First-principles data

Within ωB97X-D3(BJ), gaseous HfFCl3⁻ (doublet, anion of: trichlorofluorohafnium) is found to have a zero-point energy E$_{ZP}$ of 0.125 eV, a lowest harmonic vibrational frequency of 60 cm-1 and a highest harmonic vibrational frequency of 569 cm-1.

The model's 9 Ga atoms bonded to four O in the amorphous InGaZnO4 in a stack of amorphous InGaZnO$_4$ capped with amorphous SiO$_2$ was studied in PBEsol on HSE06 geometries (remark: atoms' shifts narrowly missed their lab check; one small model of the interface), where its mean initial-state Ga 2p binding energy shift relative to the average in the amorphous InGaZnO$_4$ interior equals 0.06 eV, its lowest initial-state contribution to the gallium 2p chemical shift from the mean peak position inside the amorphous InGaZnO$_4$ equals -0.23 eV and its maximum initial-state Ga 2p core-level shift relative to the mean line inside the amorphous InGaZnO$_4$ equals 0.65 eV.

Ru adatom on a freestanding 2H-WS$_2$ monolayer was studied in dielectric-dependent range-separated hybrid r²SCAN, where its lowest-energy charge state for a mid-gap Fermi level equals 0.00 e, its largest stable q (signed) equals 1 e and its minimum stable charge state equals -1 e.

Within r²SCAN+rVV10, the 180° domain wall on (31-40) in wurtzite SiC (an IDB* with a kink every 3½ cells, whose step moves those kinks, at +2% biaxial strain across the polar axis) (remark: not checked against measurements) is found to have a domain wall energy density of 479.2 mJ/m², a domain-wall sideways-motion barrier per unit area (entire wall advancing one step) of 257.5 mJ/m², a field needed to eliminate the energy barrier to moving the whole wall at 0 K of 35 MV/cm and a difference in polarization between the domains on either side of the wall of 367.2 μC/cm².

the gas-phase reaction InCl(OH)2 → In(OH)2 + Cl was studied in PBE0-D3(BJ) (remark: not checked against measurements), where its bond strength as the dissociation enthalpy at T = 298 K equals 361.8 kJ mol⁻¹ and its reaction entropy ΔS$_r$ (298 K, 1 bar) equals 130 J/(mol K).

Mg single atom + V_Se(top) + V_Se(bottom), same column, in free-standing 1H-MoSe$_2$ monolayer (at the highest point of the minimum-energy path through the sheet) was studied in r²SCAN+rVV10, where its atom-to-midplane distance of the sheet equals 0.00 Å, its QTAIM charge of Mg equals 1.47 e, its Mg magnetic moment (Hirshfeld) equals 0.03 Bohr magnetons, its total magnetization equals 0 Bohr magnetons, its minimum Mg–Mo distance equals 2.54 Å and its minimum Mg–Se distance equals 2.77 Å.

Within optB88-vdW//r²SCAN+rVV10, tetrakis(tert-butoxo)hafnium adsorbed on a full inhibitor layer of acetylacetone (enol) (bound by Hacac + OH* → C5H7O2* + H2O; 3.3 per nm²), less one molecule per cell, on amorphous HfO$_2$ surface bearing 6.7 OH groups per nm² (lateral cell area: 1.19 nm²) (remark: not checked against measurements; crowded by its periodic images; one patch of a glass that a learned potential made) is found to have a molecular ΔE$_{ads}$ (negative for binding) of -1.29 eV.

Within r²SCAN, S at the Rh/TiN coincidence phase boundary with (111) planes facing each other and N-terminated TiN (most open Rh site, solute density 1/1.00 nm⁻², coincidence cell 16:13, twist 13.9°, ε(TiN) = -0.4%, -0.4%) (remark: not checked against measurements; an idealized interface, with no sites tried inside the TiN) is found to have a segregation energy from substitutional solution in bulk rhodium (negative when the solute is bound) of -0.13 eV.

The band of the C-C stretch of CH bonded to two C and Ru (mixed with the skeletal bend at Ru bonded to five C and three Si; the lower in wavenumber of 2 such; one mode per cell) at the reacting site after the step Si-H* + RuCp2 → Si-Ru(C5H5)* + CpH on (2×1)-reconstructed Si(100) surface with each dimer atom capped by a single H (lateral cell size 1.2 nm²) was studied in GGA-PBEsol (remark: the product may have lower forms), where its vibrational frequency in the harmonic approximation equals 1105 cm-1.

Within HSE, an O vacancy with added N near the interface of orthorhombic Hf0.5Zr0.5O2(100) on amorphous SiO2 (0.7 Å beyond interface 1, inside orthorhombic Hf$_{0.5}$Zr$_{0.5}$O$_2$) (remark: one site in one model; its depth differs with its charge; this method missed its lab check) is found to have an isotropic part of the 14N hyperfine tensor at the atom with the largest spin, charge state +4 of 45.2 MHz.

Within optB88-vdW//rev-vdW-DF2, the reaction Ru(C6H6)(chd)* + O* → Ru(cyclo[CCHCHCHCHCH])(chd)* + OH* on Ru(0001) precovered with 5.0 O per nm² (1.59 nm² cell, chd: 1,3-cyclohexadiene) (remark: the same calculation in rev-vdW-DF2 missed its lab check on clean surfaces' barriers; the barrier may be too high, as the path starts above the reactants' lowest state; a lower path, on which other bonds change too, may exist; the clean surface's cell may differ in width) is found to have a transition-state energy relative to that on the clean surface, both referenced to the gas phase of 0.83 eV.

The reaction Si-O + H2S → Si-SH + H-O of one molecule with one Si-O bond in OSG network (SiCOH) of composition Si$_{27}$C$_{18}$O$_{45}$H$_{54}$ with 1.5 silicon atoms per CH3 group (one typical bond, r = 1.62 Å, θ(Si–O–Si) = 139°, nearest neighbors of attacked Si: 4 O, of leaving O: 2 Si) was studied in PBE0-D3(BJ) on r²SCAN+rVV10 geometries (remark: the glass is a bond-switching model), where its calculated Γ-point band gap of the cell before the molecule is introduced equals 7.97 eV, its calculated Γ-point electronic gap of the cell in the initial state (molecule in place, not yet reacted) equals 6.71 eV, its calculated electronic gap of the cell at k = 0 in the transition state (TS) equals 6.36 eV and its calculated HOMO–LUMO gap of the product cell at Γ equals 6.77 eV.

Within B2GP-PLYP-D3(BJ)//ωB97X-D3(BJ), the gas-phase ion-pair formation e⁻ + ZrMe3 → ZrMe2⁺ + CH3⁻ + e⁻ (remark: not checked against measurements) is found to have a thermochemical threshold E$_{th}$(0 K) of 9.33 eV.

gaseous Mo(NtBu)Me2⁻ (doublet, anion of: (tert-butylimido)dimethylmolybdenum) was studied in ωB97M-V//ωB97X-D3(BJ) (remark: a ground state's spin is unsure), where its ΔE$_{el}$(doublet → quartet) equals 0.05 eV.

Within r²SCAN with HSE06 band edges + a polaron self-interaction correction, fluorine substituting for oxygen ($\mathrm{F_{O}}$) in B-tantalum(V) oxide (Wyckoff position 8f, coordinated by 2 Ta at 1.92 Å on average) (remark: this method missed its lab check on levels) is found to have a zero-phonon line (ZPL) for hole capture at q = 0 of 4.27 eV, a reorganization energy for hole capture by the q = 0 defect of 0.61 eV, an average vibrational quantum for hole capture by a center of charge 0 of 85 meV, a lower-bound estimate of the Huang–Rhys parameter S for hole trapping in charge state 0 of 7.1, a classical activation energy for non-radiative capture of a hole by the defect with charge 0 of 5.50 eV and a PL band width W(300 K) for hole capture by the 0 state of 0.56 eV.

Within rev-vdW-DF2, the surface reaction C$_2$H$_6$(a) → C$_2$H$_5$(a) + H(a) on the Si termination of hexagonal MoSi$_2$(10-11) (remark: not checked against measurements) is found to have an energy of reaction with all species adsorbed separately of -0.31 eV.

Within CCSD(T)//ωB97X-D3(BJ), the gas-phase formation of WClF$_5$ and HF from WF$_6$ and HCl by protonolysis (remark: the same calculation in ωB97M-V missed its lab check on transition metals' reaction enthalpies) is found to have an enthalpy of reaction at 298 K of 37.4 kJ mol⁻¹.

the gas-phase ion-pair formation e⁻ + GeCl3(StBu) → GeCl2(StBu)⁺ + Cl⁻ + e⁻ was studied in B2GP-PLYP-D3(BJ)//ωB97X-D3(BJ) (remark: not checked against measurements), where its thermochemical threshold E$_{th}$(0 K) equals 7.54 eV.

Within rev-vdW-DF2, an adlayer of CH3C on Si-terminated TaSi2(10-12) (1.53 nm² cell) (remark: the surface itself rearranges) is found to have a WF at 7.9 per nm² of 3.68 eV, a layer-averaged Bader charge of the adsorbates at a surface density of 7.9 nm⁻² of -1.60 e, a WF at 8.5 per nm² of 3.66 eV, a layer-averaged Bader charge of the adsorbates at a surface density of 8.5 nm⁻² of -1.53 e, a WF at 9.8 per nm² of 3.66 eV and a layer-averaged Bader charge of the adsorbates at a surface density of 9.8 nm⁻² of -1.61 e.

An In atom (bonded to 6 O at 2.07 to 2.31 Å) in amorphous indium-zinc oxide (5:1 In:Zn) (undefected host, quenched structure no. 1) was studied in r²SCAN with semicore states (remark: such values missed their lab check, which had only other elements; a learned potential made the glass), where its ¹¹⁵In nuclear quadrupole coupling constant (C_Q) equals 105 MHz.

the gas-phase dissociation Se(NMe2)(OH) → Se(OH) + NMe2 was studied in ωB97M-V//ωB97X-D3(BJ) (remark: not checked against measurements), where its 0 K bond dissociation energy equals 2.21 eV.

a 5-atom Sb cluster on bare TiN(100) (lowest form found, unreacted with the surface) was studied in r²SCAN+rVV10 (remark: this method missed its lab check), where its −E$_{form}$ per atom of the adsorbed cluster, relative to isolated adatoms (positive = stable) equals 0.19 eV, its adatom detachment energy (one atom, final state an isolated adatom) equals -0.06 eV, its average energy per atom needed to remove all atoms of the cluster from the surface to vacuum as free atoms equals 2.87 eV and its reaction energy for dissociation into adsorbed fragments of 3 and 2 atoms equals 0.80 eV.

The mean line of the regular Al atoms 3 to 5.5 Å from the metal in the amorphous Al2O3 in a stack of W(110)/a-Al$_2$O$_3$/W(110) was studied in PBEsol ΔSCF on r²SCAN geometries (remark: one small model of the interface; the stack has a lower, rebuilt form; the oxide's binding energies are probably too high), where its Al 2p XPS peak position in binding energy (E$_F$ = 0, calibrated to one measured peak) equals 75.40 eV.

Within TASK, H_i near the Al$_2$O$_3$/GaN(0001) interface (interface 2: Al$_2$O$_3$ on the (000-1) N-terminated face of GaN, site 0.8 Å into the GaN, bonded to 1 N at q = +1, to 3 Al at q = -1) (remark: one site in one model; a metastable level in HSE06; the H stays a proton, with its electrons on the stack's own atoms; its depth differs with its charge; the same calculation in HSE06 missed its lab check) is found to have a trap energy E$_T$ − E$_V$ for the 0/-1 transition, with respect to the GaN valence band of 0.55 eV.